DFT results

A two-dimensional crystal of orthorhombic MoO3 (layer count 2) was studied in GLLB-SC, where its hole mass (harmonic mean over directions) equals 1.368 m_e.
In5GaAl2P8 (Fmm2) was studied in PBEsol, where its hole mass (harmonic mean over directions) equals 0.203 m_e and its energy of mixing from In3AlP4 and Ga3AlP4 in the I-42m structure equals 8.925 meV/atom.
HfO9Pb3TiZr (Pm) was studied in optB86b-vdW, where its hole mass (harmonic mean over directions) equals 0.557 m_e.
Within LDA, alpha-GeSe (remark: doubtful) is found to have a hole mass (harmonic mean over directions) of 0.319 m_e.